InAg2F5 [Pnma] by DFT-r2SCAN => energy of formation -2.01 eV/atom
PtIr5Ti2 [Pbam] by DFT-r2SCAN => plasma frequency 4.56 eV, rms Fermi velocity 4.81 ×10⁵ m/s, resistivity times mean free path 12.2 ×10⁻¹⁶ Ω m², lowest plasma frequency 4.04 eV, highest plasma frequency 5.06 eV, resistivity times mean free path along best axis 9.94 ×10⁻¹⁶ Ω m²
ordered ZnIn0.5Ga2.5 [Immm] by DFT-r2SCAN => elastic constant (C44) 13.3 GPa, elastic constant (C55) 6.7 GPa, elastic constant (C66) 10.1 GPa
Al4Rh2LaCa [Amm2] by DFT-r2SCAN => colour CIELAB (L*) 74, colour CIELAB (a*) 5, colour CIELAB (b*) 1, colour CIELAB (C*) 5
V2TiSi2 [P4/mbm] by DFT-r2SCAN => bulk modulus 185 GPa
In4TlS5Br [P2_1/m] by DFT-r2SCAN => nearest neighbours (In–S) 2.52 Å, nearest neighbours (In–Br) 2.89 Å, nearest neighbours (Tl–S) 3.22 Å
NiCeRbF6 [P-31c] by r2SCAN+U => nearest neighbours (Ni–F) 2.02 Å, nearest neighbours (Ce–F) 2.31 Å, nearest neighbours (Rb–F) 2.82 Å
Sn2AuCuBa [I-4m2] by DFT-r2SCAN => electrons per atom (filled shells, Ba 5p) 6.0, band centre from the Fermi level (filled shells, Ba 5p) -13.59 eV, electrons per atom (filled shells, Cu 3d) 9.8, band centre from the Fermi level (filled shells, Cu 3d) -2.83 eV, electrons per atom (filled shells, Au 5d) 9.7, band centre from the Fermi level (filled shells, Au 5d) -4.92 eV